Simulation summary

Calculations on Al-doped 4H-SiC (P6₃mc, 1.56% of Si sites substituted, 7.6×10²⁰ cm⁻³) (neutral dopant in a periodic supercell, hexagonal site with 4 C neighbors, undoped r2SCAN lattice parameters, 3m site symmetry, without SOC) with TASK on r2SCAN geometries (remark: not checked against measurements; another form is close in energy, and other methods may prefer it) yield a no. of itinerant holes per dopant atom of 1.

With TASK on r2SCAN geometries, we obtain for c-Ge (Fd-3m) containing 1.4×10²¹ Tl atoms per cm³ on lattice sites (3.12 at.%) (periodic neutral impurities, r2SCAN lattice of the undoped host, spin-orbit coupling neglected, conduction band minimum taken at the L point) (remark: not checked against measurements) a no. of itinerant holes per dopant atom of 1.

Calculations on Ga-doped SiGe (F-43m, 8.7×10²⁰ cm⁻³, 3.7% of Si sites substituted) (chemically ordered alloy, periodic neutral impurities, r2SCAN lattice of the undoped host, spin-orbit coupling neglected) with TASK on r2SCAN geometries (remark: not checked against measurements) yield a no. of itinerant holes per dopant atom of 1.

With TASK on r2SCAN geometries, we obtain for Cd-doped InP (F-43m, 3.1×10²⁰ cm⁻³, 1.56% of In sites substituted) (non-SOC calculation, ordered array of charge-neutral dopants, undoped r2SCAN+rVV10 cell parameters) (remark: not checked against measurements) a no. of itinerant holes per dopant atom of 1.

Calculations on SiGe (F-43m) with Ga on 6.25% of the Ge sites (1.5×10²¹ cm⁻³) (ordered alloy, periodic array of neutral dopants, at the undoped r2SCAN lattice, no spin-orbit coupling) with TASK on r2SCAN geometries (remark: not checked against measurements) yield a no. of itinerant holes per dopant atom of 1.

With HSE06 on r2SCAN geometries, we obtain for 3C-SiC (F-43m) with Al on 3.7% of the Si sites (1.8×10²¹ cm⁻³) (periodic array of neutral dopants, at the undoped r2SCAN lattice, no spin-orbit coupling) (remark: not checked against measurements) a no. of itinerant holes per dopant atom of 1 and a calculated Eg (undoped host) of 2.224 eV.

Calculations on Cd-doped InP (F-43m, 7.3×10²⁰ cm⁻³, 3.7% of In sites substituted) (non-SOC calculation, ordered array of charge-neutral dopants, undoped r2SCAN+rVV10 cell parameters) with r²SCAN (remark: not checked against measurements) yield a no. of itinerant holes per dopant atom of 1.

Calculations on P-doped 2H-WSe₂ (P63/mmc, 6.25% of Se sites substituted, 2.0×10²¹ cm⁻³) (layered bulk, neutral dopants in a periodic supercell, undoped r2SCAN+rVV10 lattice parameters, without SOC) with TASK on r2SCAN+rVV10 geometries (remark: not checked against measurements) yield a no. of itinerant holes per dopant atom of 1.

With LAK on r2SCAN geometries, we obtain for InAs (F-43m) with Ge on 1.56% of the As sites (2.8×10²⁰ cm⁻³) (periodic array of neutral dopants, at the undoped r2SCAN+rVV10 lattice, no spin-orbit coupling) (remark: not checked against measurements) a no. of itinerant holes per dopant atom of 1.

With r²SCAN, we obtain for 3C-SiC (F-43m) with Al on 3.12% of the Si sites (1.5×10²¹ cm⁻³) (periodic array of neutral dopants, at the undoped r2SCAN lattice, no spin-orbit coupling) (remark: not checked against measurements) a no. of itinerant holes per dopant atom of 1.

With LAK on r2SCAN+rVV10 geometries, we obtain for 2H-WS₂ (P63/mmc) with a substitutional P_S density of 7.7×10²⁰ cm⁻³ (2.08% of the S sublattice) (layered bulk, neutral dopants in a periodic supercell, undoped r2SCAN+rVV10 lattice parameters, without SOC) (remark: not checked against measurements) a no. of itinerant holes per dopant atom of 1.

Calculations on 2H-MoS2 (P63/mmc) with As on 6.25% of the S sites (2.3×10²¹ cm⁻³) (bulk layered crystal, periodic array of neutral dopants, at the undoped r2SCAN+rVV10 lattice, no spin-orbit coupling) with TASK on r2SCAN+rVV10 geometries (remark: not checked against measurements) yield a no. of itinerant holes per dopant atom of 1.

With r²SCAN, we obtain for SiGe (F-43m) with B on 3.12% of the Ge sites (7.3×10²⁰ cm⁻³) (ordered alloy, periodic array of neutral dopants, at the undoped r2SCAN lattice, no spin-orbit coupling) (remark: not checked against measurements) a no. of itinerant holes per dopant atom of 1.

Calculations on indium-doped Si₃Ge (P-4m2) containing 1.9×10²⁰ cm⁻³ of substitutional In_Ge (1.56% of that sublattice) (chemically ordered alloy, periodic neutral impurities, r2SCAN lattice of the undoped host, spin-orbit coupling neglected) with LAK on r2SCAN geometries (remark: not checked against measurements) yield a no. of itinerant holes per dopant atom of 1.

With HSE06 on r2SCAN geometries, we obtain for crystalline GaAs (F-43m) containing 6.25 Ge_As impurities per hundred As sites (1.4×10²¹ cm⁻³) (periodically repeated neutral dopants, lattice constants fixed at the undoped r2SCAN values, no SOC) (remark: not checked against measurements) a no. of itinerant holes per dopant atom of 1 and a calculated Eg (undoped host) of 1.300 eV.

Calculations on SiGe (F-43m) with In on 6.25% of the Si sites (1.5×10²¹ cm⁻³) (ordered alloy, periodic array of neutral dopants, at the undoped r2SCAN lattice, no spin-orbit coupling) with TASK on r2SCAN geometries (remark: not checked against measurements) yield a no. of itinerant holes per dopant atom of 1.